Computed values

[r2SCAN+rVV10] M-phase (P21/c) Hf0.5Zr0.5O2 (-111) film with 5 layers of metal ions and vacuum on both sides, 2×1 slab model, Hf and Zr on alternating atomic planes, nothing adsorbed (remark: not checked against measurements): effective coordination number in cation layer 1 (counted from the surface, mean of both faces) = 5.8, effective coordination number in cation layer 2 (counted from the surface, mean of both faces) = 6.8, effective coordination number in cation layer 3 (counted from the surface, mean of both faces) = 6.7
[r2SCAN+rVV10] vacuum-separated ZrO2 (101) slab containing 8 cation planes and constructed from the non-centrosymmetric orthorhombic structure (space group Pca2_1), polar axis [001], adsorbed species: OH⁻ (positive face) and H⁺ (negative face), 2 each per 37 Å² (remark: not checked against measurements; it may have no barrier to the lower form; only metastable): effective coordination number in cation layer 1 (counted from the polarization's positive face) = 4.9, effective coordination number in cation layer 2 (counted from the polarization's positive face) = 6.5, effective coordination number in cation layer 3 (counted from the polarization's positive face) = 7.0, effective coordination number in cation layer 4 (counted from the polarization's positive face) = 6.8, effective coordination number in cation layer 5 (counted from the polarization's positive face) = 6.6, effective coordination number in cation layer 6 (counted from the polarization's positive face) = 6.8
[r2SCAN+rVV10] M-phase (P21/c) HfO2 (111) film with 6 layers of metal ions and vacuum on both sides, adsorbate-free (remark: not checked against measurements): effective coordination number in cation layer 1 (counted from the surface, mean of both faces) = 5.6, effective coordination number in cation layer 2 (counted from the surface, mean of both faces) = 6.7, effective coordination number in cation layer 3 (counted from the surface, mean of both faces) = 6.7
[r2SCAN+rVV10] free-standing (100) film of 6 cation layers cut from body-centred tetragonal (P42/mnm) GaN, 2 HF adsorbed per side per 35 Å², (2×1) surface unit cell, indices of the 5.5 × 5.5 × 3.2 Å bulk cell (remark: not checked against measurements): effective coordination number in cation layer 1 (counted from the surface, mean of both faces) = 3.9, effective coordination number in cation layer 2 (counted from the surface, mean of both faces) = 4.0, effective coordination number in cation layer 3 (counted from the surface, mean of both faces) = 4.0
[r2SCAN+rVV10] unsupported w-AlN(10-10) film (P6_3mc, 3 cation layers), adsorbate-free (remark: not checked against measurements; it may have no barrier to the lower form; only metastable): effective coordination number in cation layer 1 (counted from the surface, mean of both faces) = 3.4, effective coordination number in cation layer 2 (counted from the surface, mean of both faces) = 3.9